Sc4La3BiO12 (space group P1), +1% biaxial strain in the (001) plane / r2SCAN / ε<sub>s</sub>: 47.7
InAl3PAs3 (space group Pmm2), -1% uniaxial strain along [010] / PBEsol (remark: doubtful) / ε<sub>s</sub>: 12.4
YSi<sub>2</sub>TaS<sub>8</sub> (space group No. 119) / PBEsol (remark: doubtful) / ε<sub>s</sub>: 19.4
Cu<sub>2</sub>ZnSiS<sub>4</sub> (space group No. 7), +2.4% biaxial (100) strain at constant perpendicular cell length / PBEsol / ε<sub>s</sub>: 10.1